Calculated properties

Compound & Symmetry & Case & Functional & Remark & Result \\
\hline
BiSbTe3 & P2/m & interstitial H (H_i), an ordered alloy, with the pure elements as reservoirs & rev-vdW-DF2 with HSE06 band edges & an unsure finite-size correction; a lower state may be missing; not checked against measurements & formation energy with the Fermi level at midgap 0.90 eV; equilibrium charge state for a mid-gap Fermi level 1 e \\
stibnite Sb2S3 & Pnma & I on S's site, on the 4c site with 3 Sb neighbours at a mean 2.63 Å, with the pure elements as reservoirs & DFT-HSE06 & not checked against measurements & formation energy with the Fermi level at midgap 0.33 eV; equilibrium charge state for a mid-gap Fermi level 1 e; energy of formation for net charge +1 with the electron chemical potential at the VBM -0.59 eV; energy of formation for net charge -1 with the electron chemical potential at the VBM 2.21 eV \\
Ga3AlP4 & P-43m & Bi-on-P substitution (Bi_P), an ordered alloy, with the pure elements as reservoirs & r2SCAN with HSE06 band edges & not checked against measurements & formation energy with the Fermi level at midgap 1.99 eV; equilibrium charge state for a mid-gap Fermi level 0.00 e \\
cubic ZnS & - & Cr-on-Zn substitution (Cr_Zn), with the pure elements as reservoirs & DFT-HSE06 & a hybrid suits this metal reservoir poorly; not checked against measurements & formation energy with the Fermi level at midgap 0.67 eV; equilibrium charge state for a mid-gap Fermi level 0.00 e; energy of formation for net charge +1 with the electron chemical potential at the VBM -0.22 eV; energy of formation for net charge 0 with the electron chemical potential at the VBM 0.67 eV; energy of formation for net charge -1 with the electron chemical potential at the VBM 3.35 eV \\
1T-HfS2 & P-3m1 & Co-on-Hf substitution (Co_Hf), with the pure elements as reservoirs & DFT-HSE06 & a hybrid suits this metal reservoir poorly; not checked against measurements & formation energy with the Fermi level at midgap 4.71 eV; equilibrium charge state for a mid-gap Fermi level -2 e; energy of formation for net charge 0 with the electron chemical potential at the VBM 5.47 eV; energy of formation for net charge -1 with the electron chemical potential at the VBM 5.86 eV; energy of formation for net charge -2 with the electron chemical potential at the VBM 6.57 eV \\
rhombohedral LaAlO3 & R-3c & Au on La's site, with the pure elements as reservoirs & rev-vdW-DF2 with HSE06 band edges & not checked against measurements & formation energy with the Fermi level at midgap 9.55 eV; equilibrium charge state for a mid-gap Fermi level -2 e \\
In3AlAs4 & P-43m & interstitial Li (Li_i), an ordered alloy, with the pure elements as reservoirs & DFT-HSE06 & a lower state may be missing; not checked against measurements & formation energy with the Fermi level at midgap -0.96 eV; equilibrium charge state for a mid-gap Fermi level 1 e; energy of formation for net charge +1 with the electron chemical potential at the VBM -1.48 eV \\
cubic SrTiO3 & Pm-3m & Li-on-Ti substitution (Li_Ti), with the pure elements as reservoirs & DFT-HSE06 & a hybrid suits this metal reservoir poorly; not checked against measurements & formation energy with the Fermi level at midgap 6.97 eV; equilibrium charge state for a mid-gap Fermi level -3 e; energy of formation for net charge -3 with the electron chemical potential at the VBM 11.96 eV \\